First-principles data

Calculations on interstitial sulfur diffusion in TaSi2 in P6222, hexagonal (host Si pushed off its site and replaced by S in the relaxed initial state) with PBEsol on rescaled r2SCAN geometries (remark: not checked against measurements; reaching this path from the most stable site may cost more) yield an activation energy for migration along [001] neglecting zero-point energy of 0.66 eV and a migration energy Em along [001] including r2SCAN ZPE of 0.64 eV.
With PBEsol on rescaled r2SCAN geometries, we obtain for S migration by the interstitial mechanism in Ti2N in P42/mnm (at rest S takes a site of N and pushes that atom out) (remark: not checked against measurements; the lowest interstitial has a host atom off its site, which may take a high barrier to reach; in the undisturbed crystal it would dissolve less, bind to vacancies more strongly and perhaps move faster; reaching this path from the most stable site may cost more) an activation energy for migration along [001] neglecting zero-point energy of 0.62 eV and a migration energy Em along [001] including r2SCAN ZPE of 0.60 eV.
Calculations on He migration by the interstitial mechanism in Co in P63/mmc (ferromagnetic) with RPBE (remark: not checked against measurements) yield an activation energy for migration along [001] neglecting zero-point energy of 0.06 eV and a ZPE-corrected diffusion barrier along [001] of 0.01 eV.